Computed values

Compound, Space group, Theory, Energy of mixing from CdTe and CdS in the F-43m structure [meV/atom]
ordered CdTe0.5S0.5, P-4m2, CHGNet 0.3.0+D3(BJ) (machine-learned potential), 19.16